Computed values

Within GGA-PBEsol, Zr3TiV2C6 [No. 156] is found to have a K0 of 262 GPa. Within r²SCAN, SrCa2As2 [P-3m1] (+1.2% biaxial strain in the (0001) plane) (remark: without LO-TO splitting) is found to have a highest optical phonon frequency at Γ of 212 cm^-1. In2Ga2N3As [No. 8] was studied in GGA-PBEsol, where its K0 equals 108 GPa. Al6As5Sb [No. 25] (on the lattice of Ga6As5Sb) was studied in GGA-PBEsol, where its theoretical Eg equals 0.7 eV. AuCu3Zn4 [No. 123] was studied in GGA-PBEsol, where its lowest zone-centre optic mode frequency (negative when imaginary) equals 82.29 cm^-1. Within r²SCAN, La2YO3 [No. 164] (+2.4% biaxial strain in the (0001) plane) is found to have an atomic volume of 16 Å^3/atom. CrNi2Pd [No. 123] was studied in DFT-LDA, where its magnetic moment per atom equals 0.6 Bohr magnetons per atom. In2Al2As3P [No. 25] was studied in PET-OMat-S (machine-learned potential), where its Tr(κL)/3 at 300 K equals 17.61 W m⁻¹ K⁻¹ and its isotropic average of the lattice thermal conductivity tensor at 300 K in the absence of isotopic disorder equals 17.64 W m⁻¹ K⁻¹. Within PET-OMat-S (machine-learned potential), Cu5NiCo2 [I4/mmm] is found to have a K0 of 158 GPa. Within PET-OMAD-S (machine-learned potential), BaCaZn2Si2 [No. 164] is found to have a K0 of 50 GPa. rock-salt yttrium monoarsenide [No. 225] was studied in GGA-PBEsol, where its K0 equals 83 GPa. Within PBEsol+SOC, hexagonal rhodium monoboride is found to have an electronic density of states near the Fermi level (within about 0.2 eV) of 0.135 states/eV per atom. Within PBEsol+DMFT, Hf2TiS6 [No. 164] is found to have a theoretical Eg of 0.7 eV. Within r²SCAN, Rb2TaNbS6 [No. 44] is found to have a CBM effective mass of 0.80 m₀. Within r²SCAN, Pd5IrAg2 [No. 10] is found to have a lowest zone-centre optic mode frequency (negative when imaginary) of 61.72 cm^-1. SnSi3 [P3m1] (-0.75% biaxial strain in the (0001) plane) was studied in r²SCAN, where its strain perpendicular to the (0001) plane equals 0.240 %.